Simulation summary

Crystal	System	Functional	Remark	C_Q(⁷¹Ga) [MHz]	Quadrupolar asymmetry parameter η_Q
amorphous InGaO_x (In/Ga = 1/2)	Ga atom (bonded to 4 O; to 5 O without the defect; 2.08 Å from the defect) at an O vacancy (charge +2; the missing O was bonded to 1 In and 2 Ga; nearest metals Ga at 2.1 Å, In at 2.1 Å, Ga at 2.2 Å, Ga at 2.6 Å and Ga at 3.4 Å)	r2SCAN meta-GGA	such values missed their lab check; a learned potential made the glass	22.0	0.40